DFT results

SnTiSe4 in #12 | PBE+D3(BJ) | E_form -0.7 eV atom⁻¹
Pb3Si2C in I-4m2, neutral Pb-on-Si antisite, 30-atom cell | DFT (r2SCAN) | mean density of states in a window of roughly ±0.4 eV centred on EF 0.223 states/eV per atom